DFT results

RaSrF4 (I41/amd, no. 141) by r²SCAN shifted to the HSE06 gap => refractive index at long wavelengths 1.50, electronic permittivity 2.25, refractive index at 589 nm 1.51, birefringence at long wavelengths 0.001, birefringence at 589 nm 0.001, Abbe number 96
Ba3In2(HPO3)6 (R-3, no. 148) by r²SCAN shifted to the HSE06 gap => refractive index at long wavelengths 1.63, electronic permittivity 2.64, refractive index at 589 nm 1.64, birefringence at long wavelengths 0.006, birefringence at 589 nm 0.007, Abbe number 65
NbMnCoAl (F-43m, no. 216) by r²SCAN shifted to the HSE06 gap => refractive index at long wavelengths 5.18, electronic permittivity 26.8, refractive index at 589 nm 6.33, onset of direct absorption at 1 per μm 1.21 eV, calculated onset above band gap 0.03 eV, onset of direct absorption at 10 per μm 1.46 eV
HfSnS3 (Pnma, no. 62) by r²SCAN+rVV10 shifted to the HSE06 gap => refractive index at long wavelengths 2.87, electronic permittivity 8.22, refractive index at 589 nm 3.24, birefringence at long wavelengths 0.079, birefringence at 589 nm 0.108, onset of direct absorption at 1 per μm 2.16 eV